DFT results

r2SCAN (VASP, unrelaxed, k points: 4) run on substitutional boron impurity at the a-Ti₀.₅₀(Si,Ge)0.50-on-Si₀.₅Ge₀.₅ contact (sample 13, atomic plane 2, Si site 1, first shell of 1 Ge and 3 Si) finished: segregation energy with respect to a bulk site = -0.09 eV, n-SBH change = 0.230 eV
r2SCAN (our DFT code, on VASP's structure) run on boron dopant replacing silicon at film site 10, next to 6 Ti and 1 Si atoms, in sample 17 of an amorphous Ti₀.₅₀Si₀.₅₀ contact to silicon finished: segregation energy with respect to a bulk site = -0.68 eV, n-SBH change = 0.01 eV
r2SCAN (our DFT code, on VASP's structure, k points: 4) run on antimony dopant replacing silicon at film site 13, next to 5 Ti and 4 Si atoms, in sample 4 of an amorphous Ti₀.₃₃Si₀.₆₇ contact to silicon finished: segregation energy with respect to a bulk site = 0.72 eV, n-SBH change = -0.05 eV
HSE06 + SOC run on arsenic dopant replacing germanium at site 3 of atomic plane 4 (coordinated by 1 Ge and 3 Si) at the interface between Si₀.₅Ge₀.₅ and amorphous Ti₀.₅₀(Si,Ge)0.50, sample 6 finished: segregation energy with respect to a bulk site = -0.66 eV, n-SBH change = -0.650 eV
r2SCAN (VASP, unrelaxed, k points: 4) run on aluminum dopant replacing silicon at film site 7, next to 7 Ti and 3 Si atoms, in sample 6 of an amorphous Ti₀.₅₀Si₀.₅₀ contact to silicon finished: segregation energy with respect to a bulk site = -1.01 eV, n-SBH change = 0.02 eV
r2SCAN (our DFT code, unrelaxed) run on Ga substituting for Si in plane 2 (site 3, 4 Si neighbors) at the a-Ni₀.₅₀Si₀.₅₀/Si interface, sample 4 finished: segregation energy with respect to a bulk site = -0.13 eV, n-SBH change = 0.189 eV
r2SCAN (VASP, relaxed, k points: 4) run on Ga substituting for Si in plane 5 (site 2, 4 Si neighbors) at the a-Ti₀.₅₀Si₀.₅₀/Si interface, sample 1 finished: segregation energy with respect to a bulk site = -0.58 eV, n-SBH change = 0.795 eV, V_doped − V_undoped = 0.842 Å^3
r2SCAN (our DFT code, on VASP's structure) run on S for Si in the film (site 1, with 2 Ti and 4 Si as neighbours) at a contact of amorphous Ti0.50Si0.50 on Si, wide sample 4 finished: segregation energy with respect to a bulk site = -3.04 eV, n-SBH change = 0.088 eV